Compound; Space group; Theory; ħω_p [eV]; r.m.s. band velocity at the Fermi level [×10⁶ m/s]; Allen–Dynes logarithmically averaged phonon energy [meV]; α²F(ω)/ω-weighted RMS phonon energy [meV]; Eliashberg function moment 2∫ω α²F(ω) dω [meV²]; Phonon energy at which the cumulative electron-phonon coupling λ(ω) reaches half its total [meV]
InBa; Cmcm; DFT-r2SCAN; 2.0; 0.45; 7.9; 9.0; 22; 8.5
Au2PtMg3; P4/mmm; DFT-r2SCAN; 7.7; 1.16; 8.2; 14; 67; 7.5